Calculated properties

HSEsol predicts that CsCuZnTiSe4 (Ama2) has a high-frequency dielectric constant of 4.85, a frequency of the lowest Γ-point optical mode of 33 1/cm and a frequency of the highest optical mode at the Γ point (LO–TO splitting included) of 384 1/cm. r2SCANh predicts that MgInGaSnN4 (Pc) has a high-frequency dielectric constant of 5.63, a frequency of the lowest Γ-point optical mode of 106 1/cm and a frequency of the highest optical mode at the Γ point (LO–TO splitting included) of 720 1/cm. r2SCAN gives B1 aluminum nitride a high-frequency dielectric constant of 4.75, a frequency of the lowest Γ-point optical mode of 466 1/cm, a frequency of the highest optical mode at the Γ point (LO–TO splitting included) of 904 1/cm and an average polar-mode frequency ⟨ω⟩ of 466 1/cm. Experiment gives AlN (P63mc) an electronic permittivity of 4.6. r2SCANh gives InAlTe3 (Cc) a high-frequency dielectric constant of 7.52, a frequency of the lowest Γ-point optical mode of 36 1/cm and a frequency of the highest optical mode at the Γ point (LO–TO splitting included) of 350 1/cm. r2SCANh predicts that delafossite CuScO2 (R-3m) has a high-frequency dielectric constant of 4.99, a frequency of the lowest Γ-point optical mode of 141 1/cm and a frequency of the highest optical mode at the Γ point (LO–TO splitting included) of 763 1/cm. r2SCAN predicts that Sc6WO12 (R-3) has a high-frequency dielectric constant of 4.82, a frequency of the lowest Γ-point optical mode of 135 1/cm and a frequency of the highest optical mode at the Γ point (LO–TO splitting included) of 840 1/cm. HSE06, on the structure from r2SCAN+U gives Cr4Ti5GeO18 (P1) a high-frequency dielectric constant of 5.25. HSE06 gives Li2TiO3 (C2/c) a high-frequency dielectric constant of 4.40, a frequency of the lowest Γ-point optical mode of 61 1/cm and a frequency of the highest optical mode at the Γ point (LO–TO splitting included) of 824 1/cm. HSE06 predicts that KAs8O12(AsF6) (Pmmm) has a high-frequency dielectric constant of 2.42, a frequency of the lowest Γ-point optical mode of -31 1/cm and a frequency of the highest optical mode at the Γ point (LO–TO splitting included) of 847 1/cm. r2SCAN predicts that NaBi3S5 (C2/c) has a high-frequency dielectric constant of 9.84. r2SCAN gives LiAl4O5(OH)3 (Pm) a high-frequency dielectric constant of 2.93, a frequency of the lowest Γ-point optical mode of 143 1/cm, a frequency of the highest optical mode at the Γ point (LO–TO splitting included) of 3416 1/cm and an average polar-mode frequency ⟨ω⟩ of 392 1/cm. HSE06+D3 gives Li2Sn2Te3 (R-3m) a high-frequency dielectric constant of 15.79, a frequency of the lowest Γ-point optical mode of 48 1/cm and a frequency of the highest optical mode at the Γ point (LO–TO splitting included) of 356 1/cm. HSE06 gives KAgTa2N4 (P-3m1) a high-frequency dielectric constant of 7.98, a frequency of the lowest Γ-point optical mode of 17 1/cm and a frequency of the highest optical mode at the Γ point (LO–TO splitting included) of 741 1/cm. HSE06+D3 gives AgSi2As3 (Cmc2_1) a high-frequency dielectric constant of 12.20, a frequency of the lowest Γ-point optical mode of 34 1/cm and a frequency of the highest optical mode at the Γ point (LO–TO splitting included) of 448 1/cm. r2SCANh gives K2CdTiSe4 (I-42m) a high-frequency dielectric constant of 5.08, a frequency of the lowest Γ-point optical mode of 66 1/cm and a frequency of the highest optical mode at the Γ point (LO–TO splitting included) of 350 1/cm. r2SCAN gives Ti2GeO6 (Pnnm) a high-frequency dielectric constant of 5.82, a frequency of the lowest Γ-point optical mode of 85 1/cm, a frequency of the highest optical mode at the Γ point (LO–TO splitting included) of 830 1/cm, a lowest polar phonon frequency of 116 1/cm and a Δn(0) of 5.60. HSEsol gives ordered BaYZr0.5Ti0.5N3 (C2) a high-frequency dielectric constant of 6.85, a frequency of the lowest Γ-point optical mode of 60 1/cm and a frequency of the highest optical mode at the Γ point (LO–TO splitting included) of 810 1/cm. HSEsol gives MgBe2As2 (P-3m1) a high-frequency dielectric constant of 9.45, a frequency of the lowest Γ-point optical mode of 102 1/cm and a frequency of the highest optical mode at the Γ point (LO–TO splitting included) of 512 1/cm. r2SCAN predicts that ordered RbTa0.5Nb0.5O3 (I4mm) has a high-frequency dielectric constant of 4.77, a frequency of the lowest Γ-point optical mode of -24 1/cm and a frequency of the highest optical mode at the Γ point (LO–TO splitting included) of 879 1/cm. HSEsol gives BaBiScHfS6 (Pc) a high-frequency dielectric constant of 8.22, a frequency of the lowest Γ-point optical mode of 38 1/cm and a frequency of the highest optical mode at the Γ point (LO–TO splitting included) of 404 1/cm. r2SCANh predicts that wurtzite-derived cadmium germanium nitride has a high-frequency dielectric constant of 5.68, a frequency of the lowest Γ-point optical mode of 91 1/cm and a frequency of the highest optical mode at the Γ point (LO–TO splitting included) of 846 1/cm. r2SCAN predicts that TiGeO4 (Pmn2_1) has a high-frequency dielectric constant of 5.38, a frequency of the lowest Γ-point optical mode of 107 1/cm, a frequency of the highest optical mode at the Γ point (LO–TO splitting included) of 838 1/cm, a lowest polar phonon frequency of 108 1/cm and a Δn(0) of 5.07. r2SCAN gives LiWSbO6 (R3) a high-frequency dielectric constant of 4.81, a frequency of the lowest Γ-point optical mode of 172 1/cm, a frequency of the highest optical mode at the Γ point (LO–TO splitting included) of 953 1/cm and an average polar-mode frequency ⟨ω⟩ of 223 1/cm. r2SCANh gives Zn2SnGeN4 (I-4) a high-frequency dielectric constant of 5.88, a frequency of the lowest Γ-point optical mode of 160 1/cm and a frequency of the highest optical mode at the Γ point (LO–TO splitting included) of 778 1/cm. r2SCAN gives Cs3Li2ScCl2F6 (P-3m1) a high-frequency dielectric constant of 2.34, a frequency of the lowest Γ-point optical mode of -24 1/cm and a frequency of the highest optical mode at the Γ point (LO–TO splitting included) of 582 1/cm. r2SCAN gives Sr2PaP3 (C2/m) a high-frequency dielectric constant of 10.08, a frequency of the lowest Γ-point optical mode of 30 1/cm, a frequency of the highest optical mode at the Γ point (LO–TO splitting included) of 317 1/cm and an average polar-mode frequency ⟨ω⟩ of 37 1/cm. r2SCANh predicts that Cu2BeSiTe4 (I-4) has a high-frequency dielectric constant of 9.21, a frequency of the lowest Γ-point optical mode of 65 1/cm and a frequency of the highest optical mode at the Γ point (LO–TO splitting included) of 453 1/cm. HSE06 predicts that aluminum oxide (Cm) has a high-frequency dielectric constant of 2.81, a frequency of the lowest Γ-point optical mode of 48 1/cm and a frequency of the highest optical mode at the Γ point (LO–TO splitting included) of 998 1/cm. As measured, Al2O3 (phase not stated) has an electronic permittivity of 3.1. r2SCAN gives calcium titanate (R3c) a high-frequency dielectric constant of 5.22, a frequency of the lowest Γ-point optical mode of 107 1/cm, a frequency of the highest optical mode at the Γ point (LO–TO splitting included) of 831 1/cm and an average polar-mode frequency ⟨ω⟩ of 169 1/cm. As measured, CaTiO3 (perovskite, Pnma) has an electronic permittivity of 6.3. r2SCAN gives aluminum orthoborate (C2/c) a high-frequency dielectric constant of 2.55, a frequency of the lowest Γ-point optical mode of 96 1/cm and a frequency of the highest optical mode at the Γ point (LO–TO splitting included) of 1610 1/cm. r2SCAN+U gives Ba6Sr4Mg2Ga2OsTa2W3O30 (Immm) a high-frequency dielectric constant of 5.79, a wavenumber of the softest optical phonon of 38 1/cm, a frequency of the highest optical mode at the Γ point (LO–TO splitting included) of 836 1/cm, a greatest of the three principal refractive indices of 2.47 and a maximum principal-axis Born charge Z* for W of 13.01 e. HSE06 gives ordered Zr0.875Ti0.125NbO3N (P1) a high-frequency dielectric constant of 6.37, a frequency of the lowest Γ-point optical mode of 104 1/cm and a frequency of the highest optical mode at the Γ point (LO–TO splitting included) of 839 1/cm.